crystal, symmetry, case, theory, remark, formation energy [eV per atom]
monoclinic CCl₃F₃Si, C2/m, -, r²SCAN+rVV10, -, -1.60
Ba2Mg4PbSn3, P-4m2, -, PET-OMat-S (machine-learned potential), -, -0.47
monoclinic SbSe₂, C2/m, started as C2, DFT (LDA), doubtful: it includes the strain energy of another functional's geometry, -0.19
hexagonal PtMnGe, P6₃/mmc, -, SevenNet-l3i5 (machine-learned potential), -, -0.34